DFT results

HSE06 hybrid DFT predicts that a V_O-V_O pair in β-Ga₂O₃ [C2/m] (remark: shallow levels aren't counted) has a minimum stable charge of 0 e.

r2SCAN+U predicts that the lanthanum copper cobalt oxide La₂CuCoO₆ [P2₁/c] has a depth of the opposite-spin VBM below the overall VBM of 0.30 eV and an absolute difference between majority- and minority-spin CBM energies of 0.53 eV.